Simulation summary

formula  space group  case  theory  remark  result
W₃TaC₂N₂  Pmm2  -  GGA-PBE  -  DOS near EF (about ±0.2 eV) 0.216 states/eV per atom
WNbS₄  -  atomically thin sheet, +2.4% biaxial strain in its plane  r²SCAN  -  DOS near EF (about ±0.2 eV) 0.361 states/eV per atom; E(ε) − E(0) 18.32 meV per atom; mean normal membrane stress (tension positive) 3.719 N/m
V₂TaCN₂  Amm2  -2.4% biaxial strain in the (001) plane, other dimensions held  r²SCAN  -  DOS near EF (about ±0.2 eV) 0.546 states/eV per atom; E(ε) − E(0) 31.74 meV per atom; mean in-plane stress σ∥ (positive = tensile) -23.10 GPa
Ti₂YLaO₆  P4/mmm  on the lattice of LaYAl2O6  DFT-LDA  -  DOS near EF (about ±0.2 eV) 0.294 states/eV per atom
Al₅Cu₂Ni₂Ir  Cm  +2% biaxial strain in the (001) plane  r²SCAN  -  DOS near EF (about ±0.2 eV) 0.345 states/eV per atom
HfTi2N3  I4/mmm  +2.4% biaxial strain in the (100) plane  TPSS  -  DOS near EF (about ±0.2 eV) 0.371 states/eV per atom
cubic perovskite NbSrO₃  Pm-3m  -0.5% biaxial strain in the (001) plane  DFT-LDA  doubtful  DOS near EF (about ±0.2 eV) 0.245 states/eV per atom
PbAgAs  P4₂/mmc  -  optB88-vdW  -  DOS near EF (about ±0.2 eV) 0.242 states/eV per atom